Computed values

Crystal & Symmetry & System & Theory & ΔV/V_0 [%] \\
\hline
Al₄Ni₃Co & No. 123 & external pressure of 6 GPa & PBEsol & -3.104 \\
Ga₂Mg₄O₇ & No. 194 & external pressure of 8 GPa & PBEsol & -4.781 \\
geikielite (magnesium titanate) & No. 148 & external pressure of 6 GPa & PBEsol & -3.222 \\
SnTiPb₂O₆ & No. 123 & external pressure of 5 GPa & PBEsol & -2.648 \\
TiMoRu3Co3 & P4mm & at 2 GPa & r2SCAN & -0.726 \\
YTaO₄ (yttrium tantalate) & No. 115 & external pressure of 3 GPa & PBEsol & -1.527 \\
CoAuCu & P3m1 & at 10 GPa & PBE & -5.465 \\
WS₃ (tungsten trisulfide) & No. 191 & external pressure of 4 GPa & PBEsol & -4.725 \\
glaserite NaK₃S₂O₈ & - & external pressure of 5 GPa & PBEsol & -10.14 \\
Al₄GaInN₆ & No. 156 & external pressure of 10 GPa & PBEsol & -4.781 \\
In (indium) & No. 139 & external pressure of 8 GPa & PBE & -14.25 \\
moschelite (mercurous iodide) & - & external pressure of 2 GPa & r2SCAN+D3(BJ) & -8.992 \\